Simulation summary

monoclinic W5Ti3 [C2/m], neutral W vacancy defect (next to 2 Ti and 6 W), 24-atom supercell, W-rich conditions
functional: optB86b-vdW
remark: doubtful: it includes the strain energy of another functional's geometry
energy of formation: 3.65 eV